Calculated properties

Task: estimate the DFT (PBEsol) result for the (110) surface of GdC2 (I4/mmm) (5.2 Å film) (remark: not the ground state).
Answer: electronic DOS in a window of about ±0.2 eV centered on the Fermi energy 0.374 states/eV per atom, DOS spin polarization near EF -22.11 % and maximum local spin moment 6.736 Bohr magnetons

Task: estimate the r2SCAN+rVV10 result for an ultrathin sheet of BiSnSbTe4 (#12) (2 layers).
Answer: electron affinity (EA) 4.31 eV

Task: estimate the WC result for a thin film exposing the (11-20) face of magnesium cadmium sulfide MgCdS2 (about 8 Å thick ({110} on the underlying cubic axes), with Te for the outermost S).
Answer: electron affinity (EA) 3.72 eV

Q: What does PET-OMat-S+D3(BJ) (machine-learned potential) give for an Al dopant on a Zn site in calcium zinc arsenide CaZn2As2 (#164) (1 in 12)?
A: The substitution energy is 0.18 eV.

Q: What does DFT (PBE) give for Li4ZrPbO6 (C2)?
A: The Li2ZrO3–Li2PbO3 mixing energy (C2/c endmembers as reference) is 16.74 meV per atom.

Q: What does MS2 give for a (100)-oriented surface of potassium lithium zinc sulfide KLiZnS2 (#119) (5.9 Å film)?
A: The electron affinity (EA) is 2.93 eV.

Q: What does PET-OMat-S (machine-learned potential) give for a neutral H interstitial in LiSi2N3 (#36) (36-atom cell, from the pure elements)?
A: The E_form is 0.61 eV.

Q: What does r2SCAN+rVV10 give for an ultrathin sheet of lead bromide PbBr2 (#62) (2 layers)?
A: The electron affinity (EA) is 4.13 eV.